Mg₆AuIn₂ intermetallic (P6̄2m, #189) | r2SCAN | colour CIELAB (L*) 90 | colour CIELAB (a*) 1 | colour CIELAB (b*) -1 | colour CIELAB (C*) 2
MgZrIr4Zn2 (P4/mmm) | r2SCAN | mean Bader basin volume (Mg) 4.7 Å³ | mean Bader basin volume (Zr) 11.2 Å³ | mean Bader basin volume (Ir) 20.5 Å³ | mean Bader basin volume (Zn) 10.5 Å³